[rev-vdW-DF2] tetragonal Cu1 Lu1 O2 Y1 (No. 107) (remark: doubtful: it includes the strain energy of another functional's geometry): formation energy = -2.46 eV/atom
[DFT (r2SCAN)] tetragonal Co1 P2 Ru1 Zr1 (No. 119): theoretical band gap = 0.00 eV
[DFT (PBEsol)] rhombohedral B1 Be2 F2 Fr1 O3 (No. 155): volume = 14.0 Å³/atom
[PET-OMat-S (machine-learned potential)] Zn3S2Se (P-4m2): formation energy = -0.78 eV/atom
[WC] tetragonal Bi1 O1 Se1 (No. 139): theoretical smallest direct gap = 0.497 eV
[DFT (PBEsol)] tetragonal As1 O4 V1 (No. 141): volume = 11.9 Å³/atom
[DFT (r2SCAN)] monoclinic Cd2 S1 Se3 Sn1 (No. 8): highest zone-centre vibration of the computed cell = 328.4 cm⁻¹, energy of mixing from Cd2SnSe4 and Cd2SnS4 in the I-42m structure = 1.583 meV/atom
[r2SCAN+D3(BJ)] HfVSe2Te2 (P2/m), on the lattice of HfZrSe2Te2 (remark: without LO-TO splitting): highest zone-center phonon = 211 cm-1
[DFT (PBEsol)] monoclinic sodium diselenide (No. 12) (remark: without LO-TO splitting): highest zone-center phonon = 260 cm-1
[DD-r2SCANH] orthorhombic Ge1 O8 Si3 (No. 47): theoretical band gap = 7.98 eV
[r2SCAN+rVV10] trigonal Cd1 Ge2 Se1 Te2 (No. 156): lowest optical phonon at the zone centre (negative if imaginary) = 42.79 cm⁻¹
[DFT (PBEsol)] cubic Ga1 Si1 Zr6 (No. 200), constrained to the Nb6GaSi lattice: electron-phonon coupling constant λ = 1.084, electrons' mean free path at 300 K = 1.634 nm